First-principles data

We ran r2SCAN+rVV10 on Rb2Np2S5 (Cmce) and found that its bare plasma frequency ω$_{pl}$ is 0.33 eV, its root-mean-square Fermi velocity is 1.92 ×10⁵ m/s, its ρ·λ is 937 ×10⁻¹⁶ Ω m², its ω$_{p}$,min is 0.02 eV, its maximum plasma frequency is 0.41 eV and its ρλ product along the best axis is 624 ×10⁻¹⁶ Ω m².

When La2Pt4AuP3 (P-4m2) is calculated with r2SCAN meta-GGA, the bare plasma frequency ω$_{pl}$ is 3.64 eV, the root-mean-square Fermi velocity is 4.43 ×10⁵ m/s, the ρ·λ is 17.6 ×10⁻¹⁶ Ω m², the ω$_{p}$,min is 2.58 eV, the maximum plasma frequency is 4.06 eV and the ρλ product along the best axis is 14.4 ×10⁻¹⁶ Ω m².

When Ba$_{2}$Mg (#123) is calculated with r2SCAN meta-GGA, the bare plasma frequency ω$_{pl}$ is 2.57 eV, the root-mean-square Fermi velocity is 3.70 ×10⁵ m/s, the ρ·λ is 30.4 ×10⁻¹⁶ Ω m², the ω$_{p}$,min is 1.90 eV, the maximum plasma frequency is 2.85 eV and the ρλ product along the best axis is 24.4 ×10⁻¹⁶ Ω m².

We ran r2SCAN meta-GGA on LaPdGa3 (I4mm) and found that its bare plasma frequency ω$_{pl}$ is 4.79 eV, its root-mean-square Fermi velocity is 6.59 ×10⁵ m/s, its ρ·λ is 14.6 ×10⁻¹⁶ Ω m², its ω$_{p}$,min is 4.22 eV, its maximum plasma frequency is 5.05 eV and its ρλ product along the best axis is 13.3 ×10⁻¹⁶ Ω m².

We ran r2SCAN meta-GGA on BaMgRhGa$_{2}$ (#123) and found that its bare plasma frequency ω$_{pl}$ is 2.81 eV, its root-mean-square Fermi velocity is 3.63 ×10⁵ m/s, its ρ·λ is 25.4 ×10⁻¹⁶ Ω m², its ω$_{p}$,min is 2.55 eV, its maximum plasma frequency is 2.93 eV and its ρλ product along the best axis is 23.6 ×10⁻¹⁶ Ω m².

When Y$_{2}$Pt$_{3}$CuSn$_{4}$ (#115) is calculated with r2SCAN meta-GGA, the bare plasma frequency ω$_{pl}$ is 5.09 eV, the root-mean-square Fermi velocity is 7.58 ×10⁵ m/s, the ρ·λ is 14.8 ×10⁻¹⁶ Ω m², the ω$_{p}$,min is 4.90 eV, the maximum plasma frequency is 5.18 eV and the ρλ product along the best axis is 14.2 ×10⁻¹⁶ Ω m².

We ran r2SCAN meta-GGA on YTaFe$_{2}$ (#123) and found that its bare plasma frequency ω$_{pl}$ is 3.94 eV, its root-mean-square Fermi velocity is 3.42 ×10⁵ m/s, its ρ·λ is 13.1 ×10⁻¹⁶ Ω m², its ω$_{p}$,min is 2.97 eV, its maximum plasma frequency is 4.35 eV and its ρλ product along the best axis is 11.2 ×10⁻¹⁶ Ω m².

When Ag3In2Ga (Cmcm) is calculated with r2SCAN meta-GGA, the bare plasma frequency ω$_{pl}$ is 7.19 eV, the root-mean-square Fermi velocity is 10.8 ×10⁵ m/s, the ρ·λ is 10.7 ×10⁻¹⁶ Ω m², the ω$_{p}$,min is 7.02 eV, the maximum plasma frequency is 7.45 eV and the ρλ product along the best axis is 9.51 ×10⁻¹⁶ Ω m².